## trigonal KBe2AlO4 [#164]
r²SCAN results
formation energy from the elements: -2.71 eV atom⁻¹